Calculated properties

With LAK on r2SCAN geometries, we obtain for an In atom (bonded to 5 O; 2.68 Å from the defect) (the higher in coupling of 2 such) at interstitial H (charge -1; as a hydroxyl; nearest metals Zn at 2.5 Å, Zn at 2.6 Å, Zn at 2.6 Å, In at 2.7 Å and In at 2.7 Å) in amorphous In-Zn-O with In:Zn = 1:2 (remark: such values missed their lab check, which had only other elements; a learned potential made the glass; it may ionize in a larger cell; metals trap two of the electrons, and in HSE06 such forms are almost never as stable as charge +1; includes a lasting rearrangement of the glass) a nuclear quadrupole interaction constant C_Q(¹¹⁵In) of 464 MHz.
With DFT (r2SCAN), we obtain for C on Al's site in alpha-Al2O3 (R-3c) (net spin 1 μB at charge -2 and 2 μB at charge -3) (remark: one charge is never the lowest (negative U); the spin is unsure; such values missed their lab check) an emission FWHM at 0 K for hole capture in charge state -3 of 0.68 eV.
Calculations on a Ni dopant on a Bi site in BiSbTe₃ (P2/m) (ordered phase of the alloy) with r2SCAN+rVV10 with HSE06 band edges (remark: a charge may not be stable; a further charge may be stable; this method missed its lab check) yield a lowest stable defect charge state of -3 e.
Calculations on Ag on Zn's site next to F on O's site in wurtzite ZnO (P63mc) (charge +1, spin 1/2, about Cs symmetry, nucleus: Ag with 3 O at 2.05 to 2.14 Å, part of the defect and with the most spin) with r2SCAN on HSE06 geometries (remark: transition-metal guests' couplings missed their lab check; the orbital term is left out, and may be large) yield a ¹⁰⁷Ag isotropic hyperfine parameter A_iso of 47.2 MHz and an axial component b of the ¹⁰⁷Ag hyperfine tensor (A∥ = A_iso + 2b) of 22.9 MHz.
Calculations on the etch step (*N)(*O)2Si(NH2) + HF(g) → (*N)(*O)2SiF + NH3(g) (HF replacing NH2) on amorphous Si2N2O with 1.7 NH2, 3.4 OH and 3.4 NH per nm² (at the Si that starts bonded to O at 1.63, O at 1.64, N at 1.71 and N at 1.72 Å, whose 1.71 Å bond breaks, 1.18 nm² cell) with HSE06-D3(BJ)//r2SCAN+rVV10 (remark: not checked against measurements; one patch of a glass that a learned potential made; one site of one small amorphous model; the surface is metastable, as it has a lower form) yield an E_ads of the reactant (negative if bound) of -0.92 eV.
With DFT (PBEsol), we obtain for a lone Fe adatom at a square-microfaceted A step on Cu(111) (remark: the same calculation in r2SCAN+rVV10 missed its lab check on barriers) a migration barrier on the upper terrace, by hopping of 0.057 eV, a barrier to adatom hopping along the ascending step edge, on the lower terrace side of 0.341 eV, a step-down diffusion barrier via the hopping mechanism, relative to the upper-edge site of 0.761 eV, an Ehrlich–Schwöbel barrier via hopping (saddle-point energy at the step minus that on the terrace) of 0.720 eV, an interlayer diffusion barrier by the exchange (push-out) mechanism, from the upper step edge of 0.263 eV and an Ehrlich–Schwoebel barrier for exchange (step-descent saddle energy minus terrace saddle energy) of 0.222 eV.
Calculations on NH₃-assisted hydrolysis of the Si–H bond of the silicon cluster model Si(SiH₃)₂F-H in aqueous solution (1 M etchant, 3 more waters treated explicitly, associative channel) with PBE0-D3(BJ)/SMD//B3LYP-D4 (remark: this method missed its lab check; the change with temperature is unreliable) yield a per-bond log10 TST rate (rate in s⁻¹) for 1 M etchant at T = 80 °C of 4.9.
With ωB97X-D3(BJ), we obtain for the RuH(PF₃)₄ + HCl abstraction channel of the gas-phase Cl + RuH₂(PF₃)₄ reaction an entropy change of the reaction at 298 K and 1 bar of 26.2 J/(mol K) and a ΣZPE(products) − ΣZPE(reactants) of -4.5 kJ mol⁻¹.
Calculations on the reaction TiCpCl* → TiCl* + (Cp)* on Si/Ti-terminated Ti5Si3(0001) with harmonic transition-state theory on optB88-vdW//rev-vdW-DF2 (remark: the same calculation in rev-vdW-DF2 missed its lab check on barriers; the program warned about an electronic state; the saddle has no imaginary mode on a rigid slab) yield a base-10 logarithm of the forward reaction rate constant in s⁻¹ at 200 °C of 4.9, a base-10 logarithm of the forward reaction rate constant in s⁻¹ at 300 °C of 6.3, a base-10 logarithm of the forward reaction rate constant in s⁻¹ at 400 °C of 7.4 and a log10 of the reverse rate coefficient in s⁻¹ per surface site at 300 °C, for unit coverages of the reacting species of 9.1.
Calculations on an O atom (neighbours Ga at 1.83 Å (which has 3 O), Zn at 1.90 Å (4 O), Zn at 1.97 Å (4 O); 1.8 Å from the defect) at an O vacancy with one H 3.5 Å away (charge -1; as H on metal; the missing O was bonded to 2 Ga and 1 Zn; the metals nearest to the vacant site are Ga at 1.3 Å, Ga at 1.8 Å, Zn at 2.1 Å, Ga at 3.2 Å and Ga at 3.5 Å) in amorphous Ga-Zn oxide (Ga:Zn = 2:1) with HSE06 on r2SCAN geometries (remark: such values missed their lab check; a learned potential made the glass; metals trap two of the electrons) yield a C_Q(¹⁷O) of 4.00 MHz and an electric-field-gradient (EFG) asymmetry η of 0.26.
With rev-vdW-DF2//r2SCAN+rVV10, we obtain for the reaction O(surface) + 1/2 S2(g) → S(surface) + 1/2 O2(g) on initially bare α-quartz SiO2(0001), closed by siloxane bridges, after replacing 2.8 O per nm² by S (1.44 nm² cell) (remark: not checked against measurements) an average reaction energy from zero to this coverage of 2.93 eV.
With DD-r2SCAN, we obtain for Pt on Zr's site in monoclinic ZrO2 (P21/c) (net spin 1 μB at charge -1 and 0 μB at charge -2, in a metastable form at charge -2) (remark: one charge is never the lowest (negative U)) an E(−/2−) - E_VBM of 4.23 eV and an E_CBM - E(−/2−) of 1.78 eV.
Calculations on a lone P ad-atom on Mo(100) with transition-state theory on r2SCAN+rVV10 with PBEsol's prefactor (remark: this method missed its lab check on barriers; the slab's magnetism may be an artefact) yield a jump rate per path along the easiest diffusion direction at 25 °C of 2.3e-18 s⁻¹, a jump rate per path along the easiest diffusion direction at 100 °C of 3.1e-12 s⁻¹, a jump rate per path along the easiest diffusion direction at 250 °C of 3e-05 s⁻¹ and a jump rate per path along the easiest diffusion direction at 400 °C of 0.23 s⁻¹.
Calculations on an In atom (bonded to 5 O; 3.89 Å from the defect) at an O vacancy (charge +2; the missing O was bonded to 4 In; nearest metals In at 2.5 Å, In at 2.5 Å, In at 2.5 Å, In at 2.7 Å and In at 3.5 Å) in amorphous-phase In₂O₃ with DFT (r2SCAN) (remark: not checked against measurements; a learned potential made the glass; without the cell's charged background, about 0.2 eV higher per unit of positive charge; with the core hole its sign may differ) yield an initial-state indium 1s core-electron binding energy minus its mean value in the film without defects of -0.09 eV and an initial-state In 1s core-level binding energy shift relative to the same atom in the defect-free structure of 0.14 eV.
With RPBE//rev-vdW-DF2, we obtain for Rh(cyclo[CCH2CH2CHCHCH2CH2CH])(EtCp) adsorbed on Rh(100) (remark: the same calculation in rev-vdW-DF2 missed its lab check; an adsorbate's ring lies on the surface, and has nearly left its metal; some starts fell apart, so it may be short-lived) a ΔEf (vs. Rh(s), CH₄(g), H₂(g)) of 17.01 eV.
With ωB97X-D3(BJ), we obtain for gaseous BMe2(NC4H8) (name: dimethyl(pyrrolidino)borane) a stockholder (Hirshfeld) charge on B of 0.16 e, a q_Hirshfeld per Me ligand of -0.09 e and a Hirshfeld charge on the pyrrolidino ligand of 0.01 e.
With HSE06 on r2SCAN geometries, we obtain for an In atom (bonded to 5 O; 3.93 Å from the defect) at an O vacancy with one H 4.3 Å away (charge -1; as H on metal; the missing O was bonded to 1 In and 2 Ga; the metals nearest to the vacant site are Ga at 1.6 Å, Ga at 1.7 Å, In at 1.8 Å, Ga at 2.7 Å and Ga at 4.2 Å) in amorphous In-Ga oxide (In:Ga = 1:1) (remark: such values missed their lab check, which had only other elements; a learned potential made the glass; metals trap two of the electrons, and in HSE06 such forms are almost never as stable as charge +1; the sign means little, as η is near 1) a nuclear quadrupole interaction constant C_Q(¹¹⁵In) of 201 MHz.
Calculations on an In atom (bonded to 6 O; to 5 O without the defect; 3.99 Å from the defect) at an O vacancy holding two H (charge 0; as two H on metals; the missing O was bonded to 4 In; nearest metals In at 2.1 Å, In at 2.2 Å, In at 2.5 Å, In at 2.5 Å and Ga at 3.6 Å) in amorphous In-Ga-Zn oxide (In:Ga:Zn = 3:1:2) with HSE06 on r2SCAN geometries (remark: such values missed their lab check, which had only other elements; a learned potential made the glass) yield a nuclear quadrupole interaction constant C_Q(¹¹⁵In) of -396 MHz.
Calculations on gaseous Si(CF3)3 (name: tris(trifluoromethyl)silicon) with G0W0@ωB97X-D3(BJ)//ωB97X-D3(BJ) (remark: not checked against measurements) yield a binding energy of occupied level 7 counted down from the HOMO, degenerate levels counted once of 16.5 eV, a binding energy of occupied level 8 counted down from the HOMO, degenerate levels counted once of 17.4 eV, a binding energy of occupied level 9 counted down from the HOMO, degenerate levels counted once of 20.0 eV, a binding energy of occupied level 10 counted down from the HOMO, degenerate levels counted once of 20.7 eV, a binding energy of occupied level 11 counted down from the HOMO, degenerate levels counted once of 21.6 eV and a binding energy of occupied level 12 counted down from the HOMO, degenerate levels counted once of 24.0 eV.
With CCSD(T)//ωB97X-D3(BJ), we obtain for the gas-phase dissociative electron attachment e⁻ + Ge(allyl)Cl3 → GeCl3 + allyl⁻ (remark: not checked against measurements) a thermodynamic threshold (T = 0 K) of 2.33 eV.
With r2SCAN ΔSCF, we obtain for an O atom (of a hydroxyl; neighbours Ga at 1.96 Å (which has 5 O), Ga at 2.05 Å (6 O), Ga at 2.14 Å (5 O); H at 0.992 Å; 0.99 Å from the defect) at interstitial H (charge +1; as a hydroxyl; nearest metals Ga at 2.4 Å, Ga at 2.4 Å, Ga at 2.5 Å, Ga at 2.5 Å and Ga at 2.6 Å) in amorphous-phase Ga₂O₃ (remark: a learned potential made the glass; without the cell's charged background, about 0.2 eV higher per unit of positive charge) an oxygen 1s core-level binding energy minus its mean value in the film without defects of 1.10 eV.
Calculations on outward H diffusion at Ru(101̄1) (H overlayer of 10.6 nm⁻² (7/cell), least-bound adatom moving from its lowest-energy site at 2.15–4.3 Å depth to its lowest-energy site at ≤ 2.15 Å, the rest remaining on the surface, no tunnelling correction) with r2SCAN+rVV10 + harmonic transition-state theory on rescaled rev-vdW-DF2 geometries and vibrations (remark: not checked against measurements) yield a decimal logarithm of the rate constant k in reciprocal seconds at 200 °C of 3.3, a decimal logarithm of the rate constant k in reciprocal seconds at 300 °C of 5.0 and a decimal logarithm of the rate constant k in reciprocal seconds at 400 °C of 6.2.
Calculations on the recoil ejection of W from the surface of surface obtained by adding 1.2 O atoms per nm² to bare W(110) (W launched straight out along the surface normal, E_recoil = 11.45 eV, 10×W-W + 1×W-O bonds, 1.16 Å under the highest atom, A = 0.85 nm², T = 0 K, one run) with r2SCAN molecular dynamics yield a force on W at 15.86 fs (positive back toward the surface) of 4.13 eV/Å, a force on W at 33.25 fs (positive back toward the surface) of 2.73 eV/Å, a force on W at 51.25 fs (positive back toward the surface) of 3.31 eV/Å, a force on W at 69.25 fs (positive back toward the surface) of 3.45 eV/Å, a force on W at 93.25 fs (positive back toward the surface) of 2.24 eV/Å and a force on W at 120.25 fs (positive back toward the surface) of 3.08 eV/Å.
With RPBE on rescaled r2SCAN geometries, we obtain for a freestanding 1.14 nm (110) film of tungsten disilicide (I4/mmm) (thickness: 5 atomic layers, adsorbate: N (ordered, top side only), coverage: 5.6 atoms/nm²) (remark: not checked against measurements) an adsorption energy per N atom relative to ½ N₂ (negative = bound, no ZPE) of -0.23 eV.
Calculations on an H atom (neighbours In at 1.77 Å (which has 5 O), In at 2.28 Å (6 O); nearest O at 2.25 and 2.55 Å) at an O vacancy holding two H (charge 0; as two H on metals; the missing O was bonded to 2 In and 1 Zn; nearest metals Zn at 1.9 Å, In at 2.2 Å, In at 2.4 Å, Zn at 3.2 Å and In at 3.4 Å) in amorphous In-Zn-O with In:Zn = 5:1 with DFT (r2SCAN) (remark: such values missed their lab check, which had only other elements; a learned potential made the glass; the structure isn't a minimum in HSE06) yield a C_Q(²H) of 0.046 MHz and an electric-field-gradient (EFG) asymmetry η of 0.39.
With HSE06 on r2SCAN geometries, we obtain for an In atom (bonded to 5 O and 1 H; to 6 O without the defect; 2.19 Å from the defect) at an O vacancy holding two H (charge 0; as two H on metals; the missing O was bonded to 1 Ga and 3 Zn; nearest metals Zn at 1.9 Å, Zn at 2.0 Å, Zn at 2.5 Å, Ga at 3.2 Å and Zn at 3.3 Å) in a-In–Ga–Zn–O with cation ratio In:Ga:Zn = 2:1:3 (remark: such values missed their lab check, which had only other elements; a learned potential made the glass) a nuclear quadrupole interaction constant C_Q(¹¹⁵In) of -339 MHz.
With DFT (r2SCAN), we obtain for an O atom (bonded to 1 In and 2 Ga; 3.82 Å from the defect) at interstitial H (charge +1; as a hydroxyl; nearest metals Ga at 2.5 Å, Ga at 2.5 Å, Zn at 2.6 Å, In at 2.7 Å and In at 2.7 Å) in a-In–Ga–Zn–O with cation ratio In:Ga:Zn = 2:1:2 (remark: such values missed their lab check; a learned potential made the glass; includes a lasting rearrangement of the glass) a C_Q(¹⁷O) of 5.27 MHz and an electric-field-gradient (EFG) asymmetry η of 0.46.
Calculations on the reaction Al-N + NH3 → Al-NH2 + H-N of one molecule with one Al-N bond in vitreous Al₃O₃N (attack at Al bearing 1 O and 3 N, at one 2.04 Å bond selected for a low-energy TS, leaving N attached to 4 Al with its other bonds at 107°, 110° and 112° to this one) with rev-vdW-DF2 on r2SCAN+rVV10 geometries (remark: barely checked against measurements; a learned potential made the glass; other bonds change too; probably about 0.2 eV too low, to judge by coupled cluster on molecules; the search is unsure in glasses with a metal; includes the molecule's move from another atom, where it may react more easily; next to no barrier is left with zero-point energy) yield an energy barrier relative to the most stable pre-reaction complex at the bond of 0.06 eV.
Calculations on a SnS-type SnGeSeTe monolayer in which Ge and Se sit on the upper side and Sn and Te on the lower side (geometry optimization started from a polar phase) with r2SCAN+rVV10 (remark: not checked against measurements; another form is lower than the polar one) yield an effective charge per metal atom averaged over the polar displacement of 4.8 e.
Calculations on the reaction H(g) + H* → H2(g) (abstraction by a radical) at a surface C atom on (110) diamond surface with H coverage (cell cross-section 1.07 nm² parallel to the surface) with transition-state theory on ωB97M-V//r2SCAN+rVV10 (remark: r2SCAN+rVV10 missed its lab check on barriers) yield a log10 of the reaction rate per free site in s⁻¹ from the gas at 1 Torr and 700 °C of 4.4, a log10 of the reaction rate per free site in s⁻¹ from the gas at 1 Torr and 900 °C of 4.6 and a log10 of the reaction rate per free site in s⁻¹ from the gas at 1 Torr and 1100 °C of 4.7.
With TASK on r2SCAN+rVV10 geometries, we obtain for HfS₂ (P-3m1) with Br replacing 5.56% of the S atoms, i.e. 1.7×10²¹ Br atoms per cm³ (non-SOC calculation, bulk layered phase, ordered array of charge-neutral dopants, undoped lattice constants from r2SCAN+rVV10) (remark: not checked against measurements) an EF − E_CBM of the pure host at equal electron concentration with a homogeneous compensating background charge of 0.189 eV.
Calculations on a Zn atom (neighbours O at 1.97, 1.98 and 2.00 Å; H at 1.61 Å; nearest metal Zn at 2.82 Å; 1.61 Å from the defect) at an O vacancy holding one H (charge +1; as H on metal; the missing O was bonded to 1 In and 3 Zn; nearest metals Zn at 1.7 Å, Zn at 2.2 Å, In at 2.2 Å, Zn at 2.5 Å and Zn at 3.2 Å) in amorphous In-Zn-O with In:Zn = 1:3 with DFT (r2SCAN) (remark: such values missed their lab check; a learned potential made the glass) yield a QCC C_Q for Zn-67 of 20.4 MHz and an electric-field-gradient (EFG) asymmetry η of 0.52.